DFT results

| Crystal | Space group | Case | Method | Remark | Result |
|---|---|---|---|---|---|
| Nb4O5 | P42/nmc | Bi on the Nb site, sublattice concentration 1/16 | AM05 | doubtful: it includes the strain energy of another functional's geometry | substitution energy E_sub 4.77 eV |
| MgRh2Si | Fm-3m | neutral Rh vacancy, 32-atom cell, from the pure elements | LDA | doubtful: it includes the strain energy of another functional's geometry | formation enthalpy 1.45 eV |